Calculated properties

| Crystal | Symmetry | Case | Theory | Remark | Defect formation enthalpy ΔH<sub>f</sub> [eV] |
|---|---|---|---|---|---|
| MgPbSSe | P2/m, monoclinic | Mg<sub>Pb</sub> (q = 0) defect (next to 2 S and 4 Se), 32-atom host supercell, chemical potentials taken from the elemental phases | DFT (PBEsol) | - | -1.48 |
| In<sub>3</sub>Ga<sub>2</sub>Al<sub>2</sub>P<sub>7</sub> | R3m, rhombohedral | In<sub>Ga</sub> (q = 0) defect (site 2 of 2), 42-atom host supercell, chemical potentials taken from the elemental phases | HSE06 hybrid DFT | doubtful: it includes the strain energy of another functional's geometry | 0.27 |
| LaPt4Zn6 | P-6m2 | neutral Pt vacancy (10-fold site), 33-atom cell, from the pure elements | optB88-vdW | doubtful: it includes the strain energy of another functional's geometry | 1.89 |
| gallium orthotantalate (GaTaO<sub>4</sub>) | Pnc2, orthorhombic | V<sub>Ga</sub> (q = 0) defect, 24-atom host supercell, chemical potentials taken from the elemental phases | DFT (PBEsol) | doubtful: the cell isn't fully relaxed | 9.41 |
| Ti<sub>3</sub>VSi<sub>2</sub>Ge<sub>2</sub> | Pmmm, orthorhombic | v<sub>Ti</sub> (q = 0) defect (site 3 of 3), 32-atom host supercell, chemical potentials taken from the elemental phases | r²SCAN+SOC | - | 2.09 |
| dimagnesium silicide (Mg<sub>2</sub>Si) | P4/nmm, tetragonal | O<sub>i</sub> (q = 0) defect, supercell of 24 atoms, under magnesium-rich conditions | HSE06 hybrid DFT | doubtful: it includes the strain energy of another functional's geometry | -3.58 |
| Pd<sub>6</sub>Au<sub>2</sub>Ag | C2/m, monoclinic | V<sub>Ag</sub> (q = 0) defect, 36-atom host supercell, chemical potentials taken from the elemental phases | r2SCAN meta-GGA | - | 1.41 |
| La<sub>2</sub>Co<sub>3</sub>PtAs<sub>4</sub> | P-4m2, tetragonal | Co<sub>La</sub> (q = 0) defect, 30-atom host supercell, chemical potentials taken from the elemental phases | r2SCAN meta-GGA | - | 5.35 |
| MgTaIr<sub>2</sub> | P4/mmm, tetragonal | Ta<sub>Mg</sub> (q = 0) defect, 32-atom host supercell, chemical potentials taken from the elemental phases | DFT (PBEsol) | - | -0.36 |
| hafnium indium carbide MAX phase | - | C<sub>i</sub> (q = 0) defect, 32-atom host supercell, chemical potentials taken from the elemental phases | PET-MAD-S 1.6 (machine-learned potential) | - | 1.81 |
| SnGe6 | R-3m | neutral Ge-on-Sn antisite, 42-atom cell, Ge-rich | DFT (PBEsol) | - | 0.00 |
| PtNi<sub>3</sub>Zn<sub>4</sub> | Pmmm, orthorhombic | H<sub>i</sub> (q = 0) defect, 32-atom host supercell, chemical potentials taken from the elemental phases | r2SCAN meta-GGA | - | 0.49 |